First-principles data

- NbBaO₂N [No. 144]: r2SCANh E_f -2.6 eV/atom
- BiNdTe [No. 129]: r2SCAN+rVV10 E_f -1.3 eV/atom
- CaPb2TeO6 [R3]: HSE E_f -1.5 eV/atom
- Ag₅MgLi₅Sb₄ [No. 6]: r²SCAN E_f -0.4 eV/atom
- HfGeTe [No. 129]: r2SCAN+rVV10 E_f -0.8 eV/atom
- CuSbTe2 [Pnma]: r²SCAN E_f -0.1 eV/atom
- Hg9Sc2Ge4F24 [P-1]: r2SCAN+D4 E_f -2.4 eV/atom
- PrBO₃ [No. 62]: HSE E_f -3.2 eV/atom